DFT results

Within GGA-PBE, AlPt3Mg2 (P4/mmm) is found to have a total magnetic moment per atom of 0.00 Bohr magnetons per atom.
MgK2C4 (P42/nnm) was studied in r²SCAN, where its mean atomic volume equals 21.9 Å3/atom.
CoCs4O2Te (Cmmm) was studied in r²SCAN, where its mean atomic volume equals 44.0 Å3/atom.
Tl3BiS3 (R3m) was studied in r²SCAN+rVV10, where its modulus of rigidity equals 11 GPa and its elastic modulus equals 29 GPa.
Be3Ru2Sc (P6/mmm) was studied in GGA-PBE, where its heat of formation equals -0.31 eV atom⁻¹.
Within r²SCAN, Os2SrGe2 (I4/mmm) is found to have a heat of formation of -0.26 eV atom⁻¹.
Within PBEsol, Reuss's bound at 300 K, WCa3O6 (R-3) is found to have a PBEsol Reuss bulk modulus KR at 300 K of 110 GPa.
Within r²SCAN+rVV10, LiNaSiS3 (Pna21) is found to have a heat of formation of -1.17 eV atom⁻¹.
Within r²SCAN, Hg2AsF6 (P21/c) is found to have a heat of formation of -1.90 eV atom⁻¹.
Within GGA-PBEsol, PbCsPS4 (Pnma) is found to have a total magnetic moment per atom of 0.00 Bohr magnetons per atom.
SiO2 (P-421m) was studied in r²SCAN, where its total magnetic moment per atom equals 0.00 Bohr magnetons per atom.
Within GGA-PBE, RaTl2F4 (I4/mmm) is found to have a heat of formation of -2.60 eV atom⁻¹.